DFT results

crystal & system & method & remark & lowest formation energy of an interfacial Rh vacancy (against bulk Rh) [eV] & lowest formation energy of an interfacial Rh interstitial (against bulk Rh) [eV] \\
\hline
coincidence interface of Rh(111) with Si-terminated 3C-SiC(111) & 4:3 surface unit cells, twist angle 30°, in-plane strain in SiC of 0.7% and 0.7% & DFT-r2SCAN & an idealized interface & 1.44 & 3.52 \\
coincidence interface of Rh(111) with N-terminated WC-type TaN(0001) & 16:13 surface unit cells, twist angle 13.9°, in-plane strain in TaN of 1.5% and 1.5% & DFT-r2SCAN & an idealized interface & 0.28 & 4.66 \\